When Ti2Ru3P2 in R3m is calculated with r²SCAN0+SOC, the cell volume per atom is 13.8 Å³/atom.
We ran HSE06 on LiCaZnF6 in P312 (remark: without LO-TO splitting) and found that its maximum zone-center phonon frequency (no LO-TO splitting) is 450 cm^-1.